Calculated properties

Task: estimate the binary-encounter-Bethe (BEB) theory on Hartree-Fock orbitals with an ωB97M-V threshold result for gaseous AsCl2(NiPr2) (name: dichloro(diisopropylamino)arsine) (remark: not checked against measurements).
Answer: total electron-impact ionization cross section at 70 eV 26.9 Å², total electron-impact ionization cross section at 100 eV 26.1 Å², total electron-impact ionization cross section at 200 eV 20.5 Å², total electron-impact ionization cross section at 500 eV 11.9 Å² and total electron-impact ionization cross section at 1000 eV 7.21 Å²

Task: estimate the rev-vdW-DF2 result for Ru(Me-amd)2(CO)2 adsorbed on Ru(0001) precovered with 5.0 CH3 per nm² (1.59 nm² cell, Me-amd: N,N'-dimethylacetamidinate) (remark: this method missed its lab check on clean surfaces).
Answer: adsorption energy (negative if bound) -2.15 eV

Q: What does HSE06 on r2SCAN geometries give for an O atom (bonded to 1 Ga and 3 Zn; 2.68 Å from the defect) at an O vacancy holding one H (charge +1; as H on metal; the missing O was bonded to 2 Ga and 1 Zn; nearest metals Ga at 1.6 Å, Ga at 2.0 Å, Zn at 2.5 Å, Zn at 3.1 Å and Zn at 3.3 Å) in amorphous Ga-Zn-O with Ga:Zn = 1:1 (remark: such values missed their lab check; a learned potential made the glass; the sign means little, as η is near 1)?
A: The quadrupole coupling C_Q of ¹⁷O is 2.58 MHz.

Task: estimate the r2SCAN + T-matrix and Boltzmann transport result for Ta on Ga's site in ZnInGaO4 (R3m) (ordered model, charge +2, no free-carrier scattering, 1e20 defects/cm³) (remark: this method missed its lab check on dopants that give free carriers; the defect's scattering is probably a little low; the real, disordered material conducts heat much less well).
Answer: lattice thermal conductivity at 300 K (along c) 14.9 W/(m K)

Q: What does DD-RSH-CAM give for a K interstitial defect (K(i)) in rhombohedral bismuth telluride (#166) (remark: a lower state may be missing; this method missed its lab check)?
A: The highest stable charge is 1 e and the lowest stable charge is 0.00 e.

Task: estimate the r2SCAN on r2SCAN+rVV10 geometries result for Te-site-doped 2H-MoTe2 (P63/mmc) with an atomic ratio As/(Te + As) of 1.56% (4.1×10²⁰ cm⁻³) (neutral impurities arranged periodically in the bulk layered host, at the pure host's r2SCAN+rVV10 lattice constants) (remark: not checked against measurements).
Answer: change from spin-orbit coupling in the Fermi level's depth in the band (undoped host with as many holes in rigid bands) -0.017 eV

Q: What does r2SCAN+rVV10//rev-vdW-DF2 give for the reaction Hf(CpH)(NH2)Cl2* → Hf(CpH)Cl2* + NH2* on Hf/N-terminated HfN(100) (remark: the same calculation in rev-vdW-DF2 missed its lab check)?
A: The activation barrier from the adsorbed reactant is 0.81 eV.

Q: What does RPBE//rev-vdW-DF2 give for Mo((CH3)3CN)2Cl2 adsorbed on Mo(110) precovered with 9.1 NH per nm² (1.75 nm² cell) (remark: the same calculation in rev-vdW-DF2 missed its lab check on clean surfaces; the layer rearranges into a higher form than its reference, and a lower one may exist; the layer has a lower arrangement that the search missed)?
A: The adsorption energy (negative if bound) is 0.50 eV.

Task: estimate the RPBE result for Hf at the Σ17 (410) symmetric tilt grain boundary ([001] tilt axis) in fcc Cu (one segregated atom for every 0.79 nm² of boundary) (remark: the same calculation in r2SCAN missed its lab check).
Answer: segregation energy from a substitutional site in bulk Cu (negative if bound) (most stable site) -1.27 eV

Q: What does ωB97M-V/SMD//B3LYP-D4 give for the first transition state in the aqueous oxidation of the Si-B bond of SiF3-BH3⁻ (a cluster model of boron-doped silicon) by peracetic acid (3 further explicit waters, etchant at 1 mol/L, multistep oxidation; at this point: Si-O forms and 2 H transfers)?
A: The Si-B Wiberg bond order (bond to the leaving group) is 0.94, the intrinsic atomic orbital charge on the central Si is 1.70 e, the intrinsic atomic orbital charge on the leaving B is -0.83 e and the Si-O Wiberg bond order (forming bond) is 0.40.

Task: estimate the r2SCAN + T-matrix and Boltzmann transport result for B-site Fe (Fe(B)) in boron nitride (#216) (300 K, defect conc. 1E20/cm3, q = -2, 3 unpaired e⁻, relaxation-time approx., excl. free-carrier scattering) (remark: this method missed its lab check on dopants that give free carriers; the defect's scattering is probably a little low; leaves out scattering by the defect's spin or reorientation).
Answer: phonon frequency (below which 50% of the heat is carried) 9.3 THz and phonon mean free path (below which 50% of the heat is carried) 120 nm

Q: What does PBE0-D3(BJ)/SMD//B3LYP-D4 give for the aqueous cleavage of the Hf-O bond of Hf(OH)3-OHf(OH)3 (a cluster model of HfO2) by oxalic acid (3 further explicit waters, etchant at 1 mol/L, a path on which the metal first binds the new group) (remark: this method missed its lab check; includes the metal's uptake of water; the metal may hold too few waters; forms with a further bridge, which can be much lower, were left out)?
A: The Gibbs energy of the first intermediate relative to the separated reactants (with the bond whole and a new group other than water on the metal, 25 °C) is -129.1 kJ/mol, the Gibbs energy of the second transition state relative to the separated reactants (Hf-O forms, 25 °C) is -100.0 kJ/mol, the Gibbs energy of the second intermediate relative to the separated reactants (with the bond whole and a new group other than water on the metal, 25 °C) is -156.8 kJ/mol, the Gibbs energy of the third transition state relative to the separated reactants (Hf-O breaks, 25 °C) is -103.1 kJ/mol and the Gibbs energy of the product complex relative to the separated reactants (25 °C) is -141.0 kJ/mol.

Q: What does PBEsol on HSE06 geometries give for the vacancy–Si complex (V(P)–Si(In)) in zincblende indium phosphide (#216) (charge +1, spin 1/2, about Cs symmetry, nucleus: P with 4 In at 2.55 to 2.57 Å, 6.27 Å from the atom with the most spin) (remark: the isotropic part lacks core polarization; in a test radical the isotropic part was over 25% off the all-electron value)?
A: The isotropic ³¹P hyperfine coupling a is 36.5 MHz and the axial ³¹P hyperfine coupling b (A∥ = a + 2b) is 6.63 MHz.

Q: What does r²SCAN give for PdSi (Pnma) (MnP-type structure, axes b < a < c, in shear on (010) along [100], other stresses relaxed)?
A: The distance between the Pd-Si neighbours that the load stretches most (at 17.5% shear strain) is 3.025 Å, the distance between the Pd-Si neighbours that the load stretches most (at 21% shear strain) is 3.143 Å, the distance between the Pd-Si neighbours that the load stretches most (at 24.5% shear strain) is 3.259 Å and the distance between the Pd-Si neighbours that the load stretches most (at 28% shear strain) is 3.373 Å.

Task: estimate the PBEsol on r2SCAN geometries result for Nb-site Mo (Mo(Nb)) in niobium diboride (#191) (remark: not checked against measurements).
Answer: solution energy (against bulk Mo and bulk Nb) 1.39 eV

Q: What does HSE06 give for the Ti–C complex (Ti(Hf)–C(O)) in polar orthorhombic hafnium oxide (#29) (charge -1, spin 1/2, on the O site with 3 Hf at a mean 2.10 Å, about C1 symmetry, nucleus: O with 3 Hf at 2.08 to 2.18 Å and 1 Ti at 2.38 Å, 2.79 Å from the atom with the most spin) (remark: this charge is never the stable one; the electron may be partly the host's own)?
A: The net p spin on the atom (in its PAW sphere) is 0.020 electrons.

Task: estimate the rev-vdW-DF2 result for the band of the Si-N stretch of NH2 bonded to Hf and Si (mixed with the rock of NH2 bonded to Hf and Si; one mode per cell) at the reacting site after the step N-H* + HfCl4 → N-HfCl3* + HCl on β-Si3N4(10-10) with 4.5 NH2 and 4.5 NH per nm² (1.3 nm² cell) (remark: the product may have lower forms).
Answer: mean length of the stretching bonds 1.809 Å

Task: estimate the HSE06 on r2SCAN geometries result for an Mo atom inserted into amorphous Na2Si2O5 (in charge state +3, E_F = (E_VBM + E_CBM)/2, averaged over the most favourable site per cell) (remark: not checked against measurements; a learned potential made the glass).
Answer: solution energy (against a free Mo atom) -3.57 eV

Task: estimate the rev-vdW-DF2//r2SCAN+rVV10 result for BMe3 adsorbed on Si(111), with one H on each top Si atom (non-dissociative adsorption, θ = 0.87 nm⁻²) (remark: not checked against measurements).
Answer: adsorption energy (negative if bound) -0.28 eV

Task: estimate the harmonic transition-state theory on optB88-vdW//rev-vdW-DF2 result for the dissociation of adsorbed AlH(CH3)2 into adsorbed AlH(CH3) and CH3 on the Al-terminated Al3Ta(110) surface precovered with 17.2 aluminum atoms per nm² (in-plane cell area 1.4 nm²) (remark: the same calculation in rev-vdW-DF2 missed its lab check on clean surfaces' barriers; the surface itself rearranges; the barrier may be too high, as the path starts above the reactants' lowest state).
Answer: log10 of the backward rate constant in s⁻¹ (300 °C, per site at unit coverages) 9.8

Task: estimate the ωB97X-D3(BJ) result for the gas-phase abstraction Ti(N(CH3)2)2Cl2 + OH → Ti(CH3NCH2)(N(CH3)2)Cl2 + H2O.
Answer: C-H distance (reacting bond in the first reactant) 1.11 Å, C-H Mayer bond order (reacting bond in the first reactant) 0.95, Hirshfeld charge on the Ti in the first reactant 0.45 e and Hirshfeld charge on the C at the reaction site in the first reactant -0.05 e

Task: estimate the rev-vdW-DF2 result for an ordered monolayer of the thiol C11H22S (R-SH → RS* + ½ H2, R = undec-10-enyl) on clean nickel (111) surface (surface density 3.85 molecules per nm², 1 in each cell) (remark: this kind of calculation missed its lab check).
Answer: monolayer thickness (from the uncoated surface's top atom to the molecules', not counting H) 10.9 Å

Task: estimate the r²SCAN result for the H–N complex (H(i)–N(P)) in 3C-gallium phosphide (charge 0, C3v symmetry, local vibrational mode: the 3rd highest of 4, 2-fold degenerate).
Answer: share of the mode's kinetic energy (on the defect's N) 0.86, share of the mode's kinetic energy (on the defect's H) 0.04, share of the mode's kinetic energy (on a Ga 2.04 Å from the defect's N, the highest in share of 3 such) 0.02, share of the mode's kinetic energy (on a Ga 2.04 Å from the defect's N, the 2nd highest in share of 3 such) 0.02 and share of the mode's kinetic energy (on a Ga 2.04 Å from the defect's N, the 3rd highest in share of 3 such) 0.02

Task: estimate the PBEsol ΔSCF on r2SCAN+rVV10 geometries result for a C atom (in C6H18AlN3; bonded to 3 H and N; C-N 1.46 Å; one of 4 alike) of reacted Al(NMe2)3 (inserted into a surface Ge-Si bond) on H-terminated Si0.5Ge0.5(100)-(2×1) (one H per dimer atom) (surface coverage 0.82 nm⁻²) (remark: its lab check passed, but had no case like this; one random arrangement of the alloy; other products may be lower).
Answer: core-level C 1s binding energy (from the vacuum level of the adsorbate-free surface, calibrated to one measured line) 289.72 eV

Task: estimate the PBEsol ΔSCF on HSE06 geometries result for an O atom (bonded to 2 Si at 1.62 to 1.66 Å with an angle of 136°; 3.6 Å from the defect's centre; 0.5 Å into the amorphous SiO2 from the interface) at a Si dangling bond (backed by three Si, a centre of the Pb family) (charge 0; spin moment 1 μB; 1.1 Å into the Si from the interface) in a stack of SiO2 on Si(111) (remark: atoms' shifts narrowly missed their lab check; one small model of the interface; the mean of any spin-split line).
Answer: core-level O 1s binding-energy shift (relative to the mean line inside the amorphous SiO2 without the defect) -1.11 eV

Task: estimate the optB88-vdW on rev-vdW-DF2 geometries result for an ordered monolayer of the phosphonic acid C12H27O3P (R-PO(OH)2 → RPO3H* + ½ H2, R = dodecyl) on bare ZrN(100) (4.77 molecules per nm², 1 per cell) (remark: not checked against measurements).
Answer: reaction energy per molecule (from the uncoated surface and the gas, negative if favourable) -5.42 eV

Task: estimate the r²SCAN result for an O atom (bonded to 1 In, 1 Ga and 1 Zn; 2.82 Å from the defect) at an O vacancy (charge +2; the missing O was bonded to 1 In and 2 Ga; nearest metals Ga at 2.6 Å, In at 2.6 Å, Ga at 2.8 Å, Ga at 3.0 Å and Ga at 3.2 Å) in a-InGaZnO (In:Ga:Zn = 1:4:1) (remark: such values missed their lab check; a learned potential made the glass).
Answer: quadrupole coupling C_Q of ¹⁷O 6.32 MHz and field-gradient asymmetry η 0.57

Task: estimate the PW6B95-D3(BJ)//ωB97X-D3(BJ) result for the product complex of the gas-phase ligand exchange ReCl5 + AlH(CH3)2 → ReHCl4 + Al(CH3)2Cl (triplet) (remark: not checked against measurements; strong spin-orbit coupling is left out).
Answer: enthalpy at 298 K relative to the separated reactants -214.7 kJ/mol

Q: What does harmonic transition-state theory on optB88-vdW//rev-vdW-DF2 give for the reaction RhCl(CO)2* + O* → RhCl(CO)* + CO2* on the Rh(100) surface (remark: the same calculation in rev-vdW-DF2 missed its lab check on barriers; the saddle is only one stage's, and another may be higher; a lower path, on which other bonds change too, may exist; DFT didn't follow the whole path)?
A: The log10 of the forward rate constant in s⁻¹ (200 °C, per site at unit coverages) is -0.9, the log10 of the forward rate constant in s⁻¹ (300 °C, per site at unit coverages) is 1.5, the log10 of the forward rate constant in s⁻¹ (400 °C, per site at unit coverages) is 3.2 and the log10 of the backward rate constant in s⁻¹ (300 °C, per site at unit coverages) is 6.1.

Task: estimate the r2SCAN on r2SCAN+rVV10 geometries result for an O atom (in HO3; bonded to H and O) of reacted O3 (turned into HO3 (with H from the slab, on Ge)) on H-terminated Ge(100)-(2×1) (one H per dimer atom) (surface coverage 0.78 nm⁻²) (remark: other products may be lower).
Answer: Bader charge of O (ground state) -0.60 e

Task: estimate the PW6B95-D3(BJ)//ωB97X-D3(BJ) result for an intermediate complex in the ligand exchange WOF4 + BCl3 → WOClF3 + BCl2F in the gas phase (singlet, with both the reactant and the product bonds) (remark: not checked against measurements).
Answer: enthalpy at 298 K relative to the separated reactants 4.9 kJ/mol

Q: What does HSE06 ΔSCF on r2SCAN geometries give for F on O's site next to F on O's site in cubic Sc2O3 (Ia-3) (charge 0, atom: Sc with 4 O at 2.06 to 2.19 Å and 2 F at 2.06 to 2.66 Å, 2.0 Å from the defect) (remark: such values missed their lab check, which had only other elements)?
A: The core-level Sc 2p binding-energy shift (relative to the same site in the perfect crystal) is -1.44 eV and the core-level Sc 2p binding-energy shift (relative to the mean over Sc's sites in the perfect crystal) is -1.47 eV.